DFT results

Q: What does r²SCAN+SOC give for MoGeSi (space group I4mm)?
A: The density of states within about 0.4 eV of the Fermi energy is 0.131 states/eV per atom.

Q: What does DFT-LDA give for B(C) in calcite-type cobalt(II) carbonate (25% B-doped) (remark: not the ground state; doubtful: the moment doesn't fit the electron count, so bands are partly filled on this k-mesh)?
A: The total spin magnetic moment of the cell is 12.42 Bohr magnetons and the largest on-site spin moment is 2.556 Bohr magnetons.

Q: What does DFT (PBE) give for a (110) film of Fe₃Ni₂ (thickness ≈ 8 Å, indexed as {321} in the underlying cubic cell)?
A: The magnetic moment is 1.90 Bohr magnetons per atom.

Q: What does AM05 give for Li₂TaNbO₆ (space group R3, #146)?
A: The calculated band gap is 3.46 eV.

Task: estimate the MACE-MPA-0 (machine-learned potential) result for a neutral Ca vacancy in calcite CaCO3 (space group R-3c) (40-atom cell, from the pure elements).
Answer: defect formation energy 8.81 eV

Task: estimate the PET-OMat-S+D3(BJ) (machine-learned potential) result for S substituting for N (site 2 of 4) in SiGe3N4O2 (space group P1) (1 in 12).
Answer: substitutional energy 1.91 eV

Task: estimate the DFT (PBEsol) result for a neutral Li interstitial in AlInGa2P4 (space group I-42m) (32-atom cell).
Answer: maximum change in position of a host atom 0.117 Å

Task: estimate the DFT (PBEsol) result for TiPtPb (space group F-43m, #216).
Answer: lattice parameter a 6.258 Å, D_calc 12.20 g/cm3, ⟨dNN⟩ 2.710 Å and mean Pb–neighbor distance (4 nearest neighbors) 2.710 Å

Task: estimate the DFT-LDA result for rock-salt yttrium mononitride (remark: doubtful).
Answer: isotropic shear modulus μ (Hill approximation) 132.1 GPa, Young's modulus (Voigt–Reuss–Hill average) 318.9 GPa, elastic stiffness constant C11 370.3 GPa, elastic stiffness constant C12 86.74 GPa, elastic stiffness constant C44 126.1 GPa and polycrystalline Poisson's ratio ν (Hill average) 0.207

In experiments on TiO (phase not stated), the work function is 4.7 eV (photoemission spectroscopy).
Q: What does r2SCAN meta-GGA give for monoclinic titanium(II) oxide (100) (t_film = 16.7 Å)?
A: The E_vac − EF is 3.24 eV.

Q: What does DFT (PBEsol) give for C(N) (site 2 of 4) in HfZr₅N₆ (space group P2/m, #10) (1 of 12 replaced)?
A: The substitutional energy is 1.67 eV.

Q: What does r2SCAN meta-GGA give for WGeSn (100) (space group C2/m, #12) (t_film = 4.3 Å)?
A: The E_vac − EF is 4.52 eV.